TlGaS2O8 [P-3, trigonal] / r2SCAN meta-GGA / heat of formation: -1.58 eV per atom
Ru2YB2 [Fddd, orthorhombic] / r2SCAN meta-GGA / heat of formation: -0.62 eV per atom